DFT results

With r2SCAN+rVV10, we obtain for the reaction Si-CH3 + HBr → Si-Br + CH4 of one molecule with one Si-CH3 bond in porous organosilicate glass (SiCOH) with two methyl groups to three Si (modelled as Si27C18O45H54) (at one 1.84 Å bond picked as typical, with the attacked Si bonded to 3 O and 1 C, and the leaving C to 3 H and 1 Si at angles of 110°, 111° and 111° to the bond, before the molecule comes) (remark: the glass is a bond-switching model) a Bader charge of the attacked Si of 3.15 e and a Bader charge of the leaving C of -0.77 e.

Calculations on the reaction Si-Si + H2 → Si-H + H-Si of one molecule with one Si-Si bond in silicon-rich hydrogenated amorphous silicon nitride (SiN:H) with 13% H (modelled as Si52N56H16) (at one 2.26 Å bond picked for a low transition state, with the attacked Si bonded to 3 N and 1 Si, and the leaving Si to 3 N and 1 Si at angles of 96°, 109° and 122° to the bond, at the transition state) with r2SCAN+rVV10 (remark: the glass is a bond-switching model; a higher saddle may lie on the way) yield a Bader charge of the attacked Si of 2.83 e, a Bader charge of the leaving Si of 2.11 e, a Bader charge of the molecule's attacking H of -0.67 e and a Bader charge of the transferred H of 0.15 e.